First-principles data

wurtzite AlN with 16.7% In on the cation sublattice, (0001) film at -3% biaxial strain, one quasi-random Al40In8N48 cell | r²SCAN+rVV10 (remark: this method missed its lab check) | electromechanical coupling kt² 2.3 %
wurtzite AlN with Zn on 25% of the cation sites and Zr on 25% of the cation sites, stress-free, one quasi-random Al24Zn12Zr12N48 cell | PBEsol (remark: the same calculation in r2SCAN+rVV10 missed its lab check) | electromechanical coupling kt² 19.9 %
wurtzite AlN with 33.3% Sc on the cation sublattice, (0001) film at +2% biaxial strain, one quasi-random Al32Sc16N48 cell | LDA (remark: the same calculation in r2SCAN+rVV10 missed its lab check) | electromechanical coupling kt² 42.1 %
wurtzite GaN with Zn on 16.7% of the cation sites and Zr on 16.7% of the cation sites, (0001) film at +2% biaxial strain, one quasi-random Ga32Zn8Zr8N48 cell | PBEsol (remark: not checked against measurements) | electromechanical coupling kt² 13.5 %
wurtzite AlN with 8.33% Mg and 8.33% Ge on the cation sublattice, stress-free, one quasi-random Al40Mg4Ge4N48 cell | r²SCAN+rVV10 (remark: this method missed its lab check) | electromechanical coupling kt² 6.7 %
wurtzite Al0.75Sc0.25N with 16.7% Ga on the cation sublattice, (0001) film at -3% biaxial strain, one quasi-random Al28Sc12Ga8N48 cell | r²SCAN+rVV10 (remark: this method missed its lab check) | electromechanical coupling kt² 4.3 %
wurtzite AlN with 4.17% Li and 4.17% Ta on the cation sublattice, stress-free, one quasi-random Al44Li2Ta2N48 cell | PBEsol (remark: the same calculation in r2SCAN+rVV10 missed its lab check) | electromechanical coupling kt² 10.5 %
wurtzite Al0.75Sc0.25N with 2.08% Ca and 2.08% Hf on the cation sublattice, stress-free, one quasi-random Al34Sc12HfCaN48 cell | LDA (remark: the same calculation in r2SCAN+rVV10 missed its lab check) | electromechanical coupling kt² 19.4 %
wurtzite AlN with 8.33% Mg and 8.33% Hf on the cation sublattice, (0001) film at -1% biaxial strain, one quasi-random Al40Mg4Hf4N48 cell | r²SCAN+rVV10 (remark: this method missed its lab check) | electromechanical coupling kt² 8.4 %
wurtzite ZnO with Li on 4.17% of the cation sites and Ga on 4.17% of the cation sites, stress-free, one quasi-random Zn44Li2Ga2O48 cell | HSE06 (remark: not checked against measurements) | electromechanical coupling kt² 7.3 %
wurtzite AlN with B on 2.08% of the cation sites, stress-free, one quasi-random Al47BN48 cell | r²SCAN+rVV10 (remark: this method missed its lab check) | electromechanical coupling kt² 6.5 %
wurtzite AlN with Lu on 16.7% of the cation sites, (0001) film at +3% biaxial strain, one quasi-random Al40Lu8N48 cell | r²SCAN+rVV10 (remark: this method missed its lab check) | electromechanical coupling kt² 21.4 %
wurtzite ZnO with 16.7% Ca on the cation sublattice, stress-free, one quasi-random Zn40Ca8O48 cell | r²SCAN+rVV10 (remark: not checked against measurements) | electromechanical coupling kt² 16.8 %
wurtzite AlN with La on 25% of the cation sites, with the dopants filling whole columns along c, stress-free, Al36La12N48 cell | PBEsol (remark: the same calculation in r2SCAN+rVV10 missed its lab check) | electromechanical coupling kt² 2.1 %
wurtzite Al0.75Sc0.25N with 8.33% Ca and 8.33% Hf on the cation sublattice, stress-free, one quasi-random Al28Sc12Hf4Ca4N48 cell | LDA (remark: the same calculation in r2SCAN+rVV10 missed its lab check) | electromechanical coupling kt² 28.9 %
wurtzite ZnO with 8.33% Ca on the cation sublattice, (0001) film at +1% biaxial strain, one quasi-random Zn44Ca4O48 cell | LDA (remark: not checked against measurements) | electromechanical coupling kt² 14.3 %